| Formula | Space group | System | Functional | Remark | Result |
|---|---|---|---|---|---|
| the aqueous cleavage of the Ti-O bond of Ti(OH)3-OTi(OH)3 (a cluster model of TiO2) by water | - | no further explicit waters, etchant at 1 mol/L, hydrolysis | LC-ωPBE-D3(BJ)/SMD//B3LYP-D4 | this method missed its lab check; the change with temperature is unreliable; the metal has fewer neighbors than in many solids, so may react far more easily than its film; the metal may hold too few waters; ωB97M-V's barriers on metals are below measured ones; forms with a further bridge, which can be much lower, were left out | log10 of the Eyring rate per bond in s⁻¹ (80 °C, in pure water) 4.8; log10 of the Eyring rate per bond in s⁻¹ (160 °C, in pure water) 5.4 |
| α-quartz silicon dioxide | P3_221, trigonal | C–F complex (C_O–F_O), μ_tot(q = +1) = 0 μB, μ_tot(q = 0) = 1 μB | r2SCAN | such values missed their lab check | emission width at 0 K (electron capture at charge +1) 0.63 eV |